Computed values

Within r2SCAN + Landauer transport, the C54 TiSi2(001) / one sheet of h-BN / C54 TiSi2(001) junction (listed from the bottom up, matched at 1:4:1 surface cells, strained by up to 2.8%, each crystal's close-packed rows turned from the last one's by 29° then 29°, with a the shortest axis and c the longest, taking the sheet's zigzag rows) (remark: this method missed its lab check on sharp joins of pure metals; an idealized interface) is found to have a resistance–area product (RA) of 7.71 fΩ m², a mean reflection coefficient for electrons of 79.6 % and an area-normalized Landauer conductance of 0.1032 ×10¹⁵ S/m².
bcc-Mo(001)/O/bcc-Mo(001) with an interfacial O areal density of 6.7 nm⁻² (layers listed bottom to top, close-packed directions aligned) was studied in LAK + Landauer transport (remark: the same calculation in r2SCAN missed its lab check on sharp joins of pure metals; an idealized interface), where its resistance–area product (RA) equals 0.530 fΩ m², its mean reflection coefficient for electrons equals 39.0 % and its area-normalized Landauer conductance equals 0.7361 ×10¹⁵ S/m².